{"formula": "monoclinic hafnium oxide", "case": "Sn–C complex (Sn(Hf)–C(O)), charge -1, spin 1/2, on the O site with 4 Hf at a mean 2.20 Å, about C1 symmetry, nucleus: Hf with 6 O at 2.05 to 2.28 Å and 1 C at 2.31 Å, 2.31 Å from the atom with the most spin", "xc": "PBEsol on HSE06 geometries", "remark": "this charge is never the stable one", "net spin within the atom's Voronoi cell [electrons]": 0.067}
{"formula": "3C-silicon carbide", "case": "native Si interstitial, 3C polytype, charge +2, spin 1, about C3v symmetry, nucleus: Si with 4 C at 1.82 to 2.01 Å and 1 Si at 2.38 Å, 2.38 Å from the atom with the most spin, mean of 3 alike", "xc": "DD-PBE0 on HSE06 geometries", "remark": "the ground state is unsure; the cell is far too small for this state", "net spin within the atom's Voronoi cell [electrons]": 0.035}